Calculations on a shorted capacitor of polar (Pca21) Hf0.5Zr0.5O2 (001) between Ti-ended TiN(111) electrodes (8 cation planes thick, ordered alloy, rock-salt TiN strained to fit the film, abrupt single-domain model, polarization counted from cubic fluorite, with Ti in place of all the outermost cations at its top interface, polarized away from the top interface) with LDA on r2SCAN+rVV10 geometries (remark: not checked against measurements; the film became distorted at an interface; the reference film became distorted at an interface) yield a shift of the top interface's electron barrier from the stoichiometric interface's of 0.36 eV.

Calculations on a capacitor at V = 0 (film: wurtzite Al0.67Sc0.33N (0001), both electrodes: TiN (111) with Ti termination) (8 cation planes thick, ordered alloy with zigzag chains of the rarer cation, rock-salt TiN strained to fit the film, single domain, with 1/3 O added for each outermost cation at its top interface, polarized toward the top interface) with LDA on r2SCAN+rVV10 geometries (remark: not checked against measurements; the electrode is strained by up to 5.6%) yield a shift of the top interface's electron barrier from the stoichiometric interface's of -0.21 eV.